DFT results

1. Hg2GeSe4 (I-4), (100) surface: r2SCAN+rVV10 surface formation energy 0.6 J m⁻²
2. ReCoBe (Imma), (211) slab: DFT-r2SCAN surface formation energy 3.2 J m⁻²
3. CaGdHg<sub>2</sub> (Fm-3m), (110) slab: r2SCAN+rVV10 surface formation energy 1.0 J m⁻²
4. MnGaSi (P4/nmm), (111) slab: DFT-r2SCAN surface formation energy 1.2 J m⁻²
5. magnesium chromite (Fd-3m), (331) slab: DFT-PBEsol surface formation energy 1.9 J m⁻²
6. ordered MgTe<sub>0.5</sub>Se<sub>0.5</sub> (R3m), (01-18) slab: DFT-r2SCAN surface formation energy 0.4 J m⁻²
7. ordered SnSe<sub>0.5</sub>S<sub>0.5</sub> (Pmc2<sub>1</sub>), (110) slab: r2SCAN+rVV10 surface formation energy 0.4 J m⁻²
8. Sn<sub>4</sub>S<sub>5</sub> (I4/m), (100) slab: DFT-r2SCAN surface formation energy 0.1 J m⁻²
9. tetragonal tungsten bronze Ba<sub>3</sub>Ta<sub>5</sub>O<sub>15</sub>, (001) slab: DFT-r2SCAN surface formation energy 1.2 J m⁻²
10. L10 CrPt, (201) slab: DFT-r2SCAN surface formation energy 2.3 J m⁻²
11. MnCo<sub>3</sub>Ge<sub>2</sub> (P-3m1), (11-20) slab: DFT-r2SCAN surface formation energy 1.7 J m⁻²
12. A15 V3Si (Pm-3n), (111) surface: DFT-r2SCAN surface formation energy 2.6 J m⁻²
13. η-carbide-type Ti<sub>4</sub>Cu<sub>2</sub>O, (111) slab: DFT-r2SCAN surface formation energy 2.1 J m⁻²
14. KBiTe2 (R-3m), (10-17) surface: r2SCAN+rVV10 surface formation energy 0.4 J m⁻²
15. NiCd3 (P42/mnm), (001) surface, no spin: DFT-r2SCAN surface formation energy 1.0 J m⁻²
16. Fe<sub>10</sub>AlB<sub>3</sub> (Fm-3m), (111) slab: DFT-r2SCAN surface formation energy 2.4 J m⁻²